Computed values

With DD-r2SCANH, we obtain for C1 N2 O1 S2 in P2₁2₁2₁ (at 2 GPa) a theoretical direct band gap of 4.597 eV.
With MACE-MPA-0 (machine-learned potential), we obtain for Cl2 Fe2 O1 S2 Sr2 in I4/mmm (-1% uniaxial strain along [001]) a frequency of the lowest Γ-point optical mode (negative values denote imaginary frequencies) of -72.02 cm-1.
With r2SCAN+D3(BJ), we obtain for Hg1 Mg2 Te4 Zn1 in Pmm2 (-0.8% biaxial strain in the (100) plane) a theoretical direct band gap of 1.525 eV.
Calculations on Ag1 Al2 Li1 Se3 Te1 in Cm with DFT-r2SCAN yield a highest Γ-point phonon frequency of the simulation cell of 398.1 cm-1 and an alloy formation enthalpy from the I-42m parent compounds LiAgAl₂Se₄ and LiAgAl₂Te₄ of 9.943 meV per atom.
With DD-RSH-CAM, we obtain for Ga1 In1 Mg4 N8 Sb2 in Pm a theoretical bandgap energy of 2.9 eV.
Calculations on Sn2Si3 in Imm2 with DFT-r2SCAN yield a V/N of 26 Å³/atom.
Calculations on niobium diphosphide in C2/m (+1.2% uniaxial strain along [010]) with DFT-HSE06 yield a V/N of 16 Å³/atom.
Calculations on MgCdSi2Sb2P2 in C2 with DFT-r2SCAN (remark: doubtful) yield an average electronic part of the relative permittivity of 10.85 and a n_avg (long-wavelength limit, mean over directions) of 3.294.
With r2SCAN+rVV10, we obtain for Al4 As2 Bi1 N1 in I-4 (remark: doubtful: the gap is so narrow that the bands may be crossed or inverted) a theoretical bandgap energy of 0.0 eV.
With DFT-r2SCAN, we obtain for Al1 As3 B2 in I-4m2 (at 5 GPa) a V/N of 16 Å³/atom.
Calculations on Nb2W3Mo4 in P-3m1 (-0.5% biaxial strain in the (0001) plane) with DFT-r2SCAN yield an ε_⊥ (normal to the (0001) plane) of 0.504 %.
Calculations on gallium niobate in C2/m with RS-DDH yield a theoretical bandgap energy of 5.8 eV.
Calculations on Hg4S2SeTe in I-42m with Stillinger-Weber (force field) (remark: without LO-TO splitting) yield a highest-frequency Γ mode without LO–TO splitting of 335 cm-1.
Calculations on Ge1 Mn2 Sn1 Sr2 in Imma with DFT-HSE06 (remark: not the ground state; doubtful) yield a V/N of 27 Å³/atom.
With DFT-PBEsol, we obtain for Cl6 In1 Na2 Sc1 in R3 an ε_s of 11.
Calculations on F1 La1 O3 Se1 in P-1 with r2SCAN+D4 yield a harmonic average of the effective mass of holes over crystal directions of 2.218 m_e.
With DFT-PBEsol, we obtain for C3 Nb2 W2 in Imm2 a frequency of the lowest Γ-point optical mode (negative values denote imaginary frequencies) of 74.97 cm-1.
With PET-OMat-S (machine-learned potential), we obtain for Ir1 Pd1 in P4/mmm a compression modulus of 249 GPa.
With DFT-HSE06, we obtain for Au1 La1 Pt2 in P4/mmm (remark: without LO-TO splitting) a highest-frequency Γ mode without LO–TO splitting of 158 cm-1.
With r2SCAN+SOC, we obtain for P1 Pt3 Y1 in P4mm (-1% biaxial strain in the (001) plane) a V/N of 17 Å³/atom.
Calculations on ordered Sn₀.₅Ge₀.₅Se₂ in C2/m (-1.5% biaxial strain in the (100) plane) with optB88-vdW yield a frequency of the lowest Γ-point optical mode (negative values denote imaginary frequencies) of 58.16 cm-1.
Calculations on Cs1 K1 O1 in R3m with MACE-MPA-0 (machine-learned potential) (remark: doubtful: it relaxed to a cell whose proportions differ from the given one's by over 8%) yield a heat of formation of -1.1 eV per atom.
With r2SCAN+D3(BJ), we obtain for Se4 Sn1 Zn2 in I-4 (remark: without LO-TO splitting) a highest-frequency Γ mode without LO–TO splitting of 247 cm-1.
Calculations on ordered Mg₀.₇₅Cd₀.₂₅O in P-6m2 with AM05 yield a compression modulus of 126 GPa.
Calculations on LaSc2Cu in P4mm with DFT-r2SCAN yield a V/N of 24 Å³/atom.
Calculations on Cl3 Cs2 I1 Sn1 in I4mm with DFT-r2SCAN yield a density ρ of 3.541 g/cm^3, an average nearest-neighbor distance of 3.107 Å, a lattice constant a of 5.585 Å, a unit cell dimension c of 18.58 Å and a mean distance d_avg of the 5 nearest atoms from the Sn site of 2.768 Å.
With MACE-MPA-0 (machine-learned potential), we obtain for Nb3Mo3CuAl in R3 (remark: without LO-TO splitting) a highest-frequency Γ mode without LO–TO splitting of 280 cm-1.
Calculations on Ag2 Ge1 S1 Se2 in Imm2 with DFT-PBEsol yield a compression modulus of 55 GPa.
Calculations on Al2 Co4 Ge1 In1 in Pmmm with r2SCAN+rVV10 (remark: doubtful: it includes the strain energy of another functional's geometry) yield a heat of formation of -0.2 eV per atom.
With DFT-PBEsol, we obtain for Li1 Mo1 Ta2 in P4/mmm an electrical resistivity at 300 K of 22 uOhm cm.
Calculations on 2H-tantalum diselenide (-0.8% uniaxial strain along [1-100]) with rVV10 (remark: without LO-TO splitting) yield a highest-frequency Γ mode without LO–TO splitting of 251 cm-1.
With DFT-PBEsol, we obtain for Mo1 N6 W2 in C222 a heat of formation of -0.2 eV per atom.